crystal, system, functional, largest N-In-O angle [degrees]
gaseous In(OH)(Me-amd)2, "name: bis(N,N'-dimethylacetamidinato)(hydroxo)indium", ωB97X-D3(BJ), 119